First-principles data

Rb<sub>3</sub>I<sub>2</sub>Cl (P-3m1, No. 164) by r2SCAN+rVV10 → Rb–Cl nearest-neighbor distance 3.34 Å, Rb–I nearest-neighbor distance 3.62 Å
Sr4Te3S (P2/c) by r2SCAN+rVV10 → C<sub>46</sub> 10.8 GPa